| Compound | Symmetry | System | Method | Remark | Result |
|---|---|---|---|---|---|
| VSn2(0001) | P6422 | 7.3 Å film | HSE06 | - | density of states within about 0.2 eV of the Fermi energy 0.392 states/eV per atom; spin polarization around the Fermi energy -38.21 %; largest atomic spin magnetic moment 2.739 μB |
| Ag8Cu(0001) | P-31m | 6.9 Å film | r2SCAN | doubtful | density of states within about 0.2 eV of the Fermi energy 0.258 states/eV per atom |
| YFePdSi2(100) | I-4m2 | 11.8 Å film | LDA | - | density of states within about 0.2 eV of the Fermi energy 0.716 states/eV per atom; spin polarization around the Fermi energy -7.07 %; largest atomic spin magnetic moment 1.485 μB |
| ordered Mn2Ga0.5Al2.5(100) | C2/m | 11.8 Å film | HSE06 | - | density of states within about 0.2 eV of the Fermi energy 0.381 states/eV per atom; spin polarization around the Fermi energy -34.74 %; largest atomic spin magnetic moment 4.300 μB |
| YTi2Ga2(100) | I4/mmm | 8.0 Å film | HISS | - | density of states within about 0.2 eV of the Fermi energy 0.387 states/eV per atom; spin polarization around the Fermi energy -34.02 %; largest atomic spin magnetic moment 1.584 μB |
| LaPdNiSb2 | P4/nmm | - | BEEF-vdW | - | density of states within about 0.2 eV of the Fermi energy 0.425 states/eV per atom |
| C14 Laves phase UNi2(10-10) | - | 4.2 Å film | PBEsol | - | density of states within about 0.2 eV of the Fermi energy 1.898 states/eV per atom; spin polarization around the Fermi energy 47.28 %; largest atomic spin magnetic moment 1.863 μB |
| Nb8In(110) | I4/mmm | 20.8 Å film | r2SCAN | - | density of states within about 0.2 eV of the Fermi energy 1.054 states/eV per atom |
| Ba2PdCuP2 | P-6m2 | - | HSE06 | - | density of states within about 0.2 eV of the Fermi energy 0.179 states/eV per atom |
| CaCu2In | Pmma | - | HISS | - | density of states within about 0.2 eV of the Fermi energy 0.314 states/eV per atom |
| Pd5Se4(100) | P21/c | 12.9 Å film | vdW-DF2 | - | density of states within about 0.2 eV of the Fermi energy 0.555 states/eV per atom |
| CaAgGe2(010) | P21/m | 8.5 Å film | HSE06 | - | density of states within about 0.2 eV of the Fermi energy 0.387 states/eV per atom |
| Au2Ga2Sb(0001) | P63/mmc | 12.8 Å film | r2SCAN | - | density of states within about 0.2 eV of the Fermi energy 0.315 states/eV per atom |
| MgZr3N4(100) | I4/mmm | 6.8 Å film | PBEsol | - | density of states within about 0.2 eV of the Fermi energy 0.175 states/eV per atom |
| Rh3Cu | I4/mmm | (100) surface, 9.3 Å film | HSE06 | - | density of states within about 0.2 eV of the Fermi energy 0.866 states/eV per atom |
| Ti2VSi2Ge(100) | Cmmm | 10.6 Å film | r2SCAN | - | density of states within about 0.2 eV of the Fermi energy 0.589 states/eV per atom |